DFT results

rhombohedral AgAl₄Li₃O₈ (R-3m, no. 166)
functional: DFT (r2SCAN)
volume per atom: 10.1 A^3/atom

rhombohedral InSSc₂ (R3m, no. 160)
functional: MACE-MPA-0 (machine-learned potential)
formation energy from the elements: -1.14 eV atom⁻¹

rhombohedral Co₆Nb₄Ta₃ (R-3m, no. 166)
functional: MACE-MPA-0 (machine-learned potential)
second-order elastic constant C44: 67.10 GPa
νH: 0.339
longitudinal sound speed in the polycrystalline material: 5.572 km s⁻¹
transverse elastic wave velocity in the polycrystal: 2.752 km s⁻¹
Debye temperature from elastic constants: 378.0 K

tetragonal InPd₂Zn (P4/mmm, no. 123)
functional: GAM
formation energy from the elements: -0.59 eV atom⁻¹

rhombohedral Co₄Ga₃Pb (R-3m, no. 166)
functional: DFT (PBEsol)
min. optical phonon freq. at Γ (imag. as negative): 97.24 1/cm

orthorhombic Hf₄MgNi₆Ti (Imm2, no. 44), +1% (001) biaxial strain, out-of-plane dimension fixed
functional: DFT (r2SCAN)
DOS near EF (about ±0.4 eV): 0.707 states/eV per atom
E_strain: 2.721 meV/atom
mean in-plane stress σ∥ (positive = tensile): 3.137 GPa

tetragonal B₂Ta₃ (P4/mbm, no. 127), +1% strain applied along the [100] axis
functional: DFT (PBEsol)
DOS near EF (about ±0.2 eV): 0.269 states/eV per atom
E_strain: 1.739 meV/atom
σ (uniaxial, tension positive): 4.849 GPa

hexagonal HfN₂Zr (P-6m2, no. 187), P3m1 starting geometry
functional: optB88-vdW
remark: doubtful: it includes the strain energy of another functional's geometry
ΔE (vs. P-6m2 phase): -0.01 meV/atom

tetragonal Ba₄O₁₂TiZr₃ (P4/mmm, no. 123), P = 8 GPa
functional: HSE03
calculated lowest direct band-gap energy E_dir: 3.214 eV

monoclinic CdHgSSe (Cm, no. 8)
functional: hybrid DFT (HSE06)
D_calc: 6.394 g/cm³
mean nearest-neighbour distance: 2.592 Å
lattice parameter along the a axis: 15.78 Å
b: 4.273 Å
unit cell dimension c: 7.393 Å
β (conventional cell): 117.9 °

tetragonal Cu₂MnPt (P4/mmm, no. 123)
functional: DFT-LDA
E_MCA/V (easy axis positive): -4.255 MJ/m³
orbital moment m_orb of the most strongly magnetic element: 0.020 μB
νH: 0.323
longitudinal sound speed in the polycrystalline material: 4.937 km s⁻¹
transverse elastic wave velocity in the polycrystal: 2.526 km s⁻¹
Debye temperature from elastic constants: 363.4 K

VHfS4 (I-4), spins alternating (110) planes
functional: MS-B86bl
remark: doubtful: it includes the strain energy of another functional's geometry
energy relative to the ferromagnetically initialized configuration: 17.18 meV per V atom